Simulation summary

PBEsol, with HSE06's band energies gives chalcopyrite magnesium silicon diphosphide (space group I-42d) an acoustic scattering fraction of the p-type resistivity ρ_ac/ρ (nearest 5%) of 10 %, a momentum scattering time of holes of 78 fs, a μ_p ∥ c (uniaxial crystal) of 350 cm²/Vs, a full-matrix-element hole mobility along the axis where it is largest of 350 cm²/Vs, a magnitude of the Seebeck coefficient at a hole concentration of 10¹⁸ cm⁻³ in that model of 350 uV/K and a hole DOS effective mass from the HSE06 band structure of 0.47 m₀.

PBEsol, with HSE06's band energies gives AlTe (space group P63/mmc) an acoustic scattering fraction of the p-type resistivity ρ_ac/ρ (nearest 5%) of 15 %, a momentum scattering time of holes of 41 fs, a μ_p ∥ c (uniaxial crystal) of 370 cm²/Vs, a full-matrix-element hole mobility along the axis where it is largest of 370 cm²/Vs, a magnitude of the Seebeck coefficient at a hole concentration of 10¹⁸ cm⁻³ in that model of 370 uV/K and a hole DOS effective mass from the HSE06 band structure of 0.53 m₀.

PBEsol, with HSE06's band energies gives uzonite (tetraarsenic pentasulfide) an acoustic scattering fraction of the p-type resistivity ρ_ac/ρ (nearest 5%) of 20 %, a momentum scattering time of holes of 7 fs, a full-matrix-element hole mobility along the axis where it is largest of 10 cm²/Vs, a magnitude of the Seebeck coefficient at a hole concentration of 10¹⁸ cm⁻³ in that model of 580 uV/K, a hole DOS effective mass from the HSE06 band structure of 3.16 m₀ and a hole weighted mobility μ_w (mobility × DOS mass^(3/2)) of 37 cm²/Vs.

PBEsol, with HSE06's band energies predicts that K3Ag3P2 (space group R-3m) has an acoustic scattering fraction of the p-type resistivity ρ_ac/ρ (nearest 5%) of 0.00 %, a momentum scattering time of holes of 15 fs, a μ_p ∥ c (uniaxial crystal) of 15 cm²/Vs, a full-matrix-element hole mobility along the axis where it is largest of 34 cm²/Vs, a magnitude of the Seebeck coefficient at a hole concentration of 10¹⁸ cm⁻³ in that model of 510 uV/K and a hole DOS effective mass from the HSE06 band structure of 1.01 m₀.

PBEsol, with HSE06's band energies gives hexagonal indium(II) sulfide (space group P6_3/mmc) an acoustic scattering fraction of the p-type resistivity ρ_ac/ρ (nearest 5%) of 5 %, a momentum scattering time of holes of 21 fs, a μ_p ∥ c (uniaxial crystal) of 180 cm²/Vs, a full-matrix-element hole mobility along the axis where it is largest of 180 cm²/Vs, a magnitude of the Seebeck coefficient at a hole concentration of 10¹⁸ cm⁻³ in that model of 420 uV/K and a hole DOS effective mass from the HSE06 band structure of 0.87 m₀.

PBEsol, with HSE06's band energies gives B3 beryllium telluride an acoustic scattering fraction of the p-type resistivity ρ_ac/ρ (nearest 5%) of 30 %, a momentum scattering time of holes of 120 fs, a full-matrix-element hole mobility along the axis where it is largest of 520 cm²/Vs, a magnitude of the Seebeck coefficient at a hole concentration of 10¹⁸ cm⁻³ in that model of 380 uV/K, a hole DOS effective mass from the HSE06 band structure of 0.64 m₀ and a hole weighted mobility μ_w (mobility × DOS mass^(3/2)) of 260 cm²/Vs.

PBEsol, with HSE06's band energies gives MgAl2Te4 (space group I-4) an acoustic scattering fraction of the p-type resistivity ρ_ac/ρ (nearest 5%) of 10 %, a momentum scattering time of holes of 23 fs, a μ_p ∥ c (uniaxial crystal) of 49 cm²/Vs, a full-matrix-element hole mobility along the axis where it is largest of 50 cm²/Vs, a magnitude of the Seebeck coefficient at a hole concentration of 10¹⁸ cm⁻³ in that model of 480 uV/K and a hole DOS effective mass from the HSE06 band structure of 1.46 m₀.